Calculated properties

At the r²SCAN level, CaB2C6 (Cccm) (no spin) shows a mean atomic volume of 12 Å³ per atom.
According to r2SCAN0, TiSc8Si7O28 (Cm, no. 8) (spin-paired calculation) has a mean atomic volume of 12 Å³ per atom.